Within DFT (PBEsol), Sn substituting for Si (site 1 of 4) in O2Si (P1) (substituted fraction x = 1/16) is found to have a substitutional energy of 4.80 eV.

Mn substituting for Ni in Ge2NiSi2Ti3 (Pm) (substituted fraction x = 1/4) was studied in DFT (PBEsol), where its substitutional energy equals 0.52 eV.

Sb substituting for S (site 4 of 4) in Hg2S2SeZn (Cm) (substituted fraction x = 1/12) was studied in hybrid DFT (HSE06) (remark: doubtful: it includes the strain energy of another functional's geometry), where its substitutional energy equals 2.36 eV.

Nb substituting for Sn (site 1 of 2) in HfPtSe8Sn2 (P3m1) (substituted fraction x = 1/6) was studied in SCAN+rVV10 (remark: doubtful: it includes the strain energy of another functional's geometry), where its substitutional energy equals -1.24 eV.

Sb substituting for As in LaAsO4 (I41/a) (1 in 10) was studied in PBEsol+D3(BJ) (remark: doubtful: it includes the strain energy of another functional's geometry), where its substitutional energy equals 0.37 eV.

P substituting for N in AgBa2NRh (P4/mmm) (substituted fraction x = 1/6) was studied in MACE-MPA-0 (machine-learned potential), where its substitutional energy equals -0.93 eV.

Within hybrid DFT (HSE06), Au substituting for Pd (site 1 of 3) in P3Pd4Sr2Zn (C222) (substituted fraction x = 1/12) is found to have a substitutional energy of 0.88 eV.

Within mBEEF, Lu substituting for Sc in O2Sc (C2/m) (substituted fraction x = 1/8) (remark: doubtful: it includes the strain energy of another functional's geometry) is found to have a substitutional energy of 0.02 eV.